Calculated properties

Al2In2AsSb3 in Amm2 | LDA (remark: doubtful) | ΘD (elastic) 237.4 K
AuSbO4 in C2/c | MACE-MPA-0+D3(BJ) (machine-learned potential) | ΘD (elastic) 225.1 K
In2PN in P-4m2 | PET-OMAD-S (machine-learned potential) | ΘD (elastic) 324.1 K
RuCoPdNiSi8 in Cm | MACE-MPA-0 (machine-learned potential) | ΘD (elastic) 324.4 K
Mg3ZnO4 in Pm-3m | PBE | ΘD (elastic) 756.0 K
Zn4TeSeO2 in P-42m | MACE-MPA-0 (machine-learned potential) | ΘD (elastic) 251.2 K
CsKNaScF6 in Pmmm | PET-MAD-S 1.6 (machine-learned potential) | ΘD (elastic) 345.3 K
GdAl2GaO6 in Cm | MACE-MPA-0 (machine-learned potential) | ΘD (elastic) 465.9 K